Calculated properties

Q: What does MS1 give for K3F2Cl [P-3m1]?
A: The calculated E<sub>g</sub>^dir is 5.531 eV.